- TiGe5 (#51): r2SCAN meta-GGA formation energy from the elements -0.14 eV/atom
- Ga2Sn3O9 (#167), NSP calculation: r2SCAN+rVV10 formation energy from the elements -1.96 eV/atom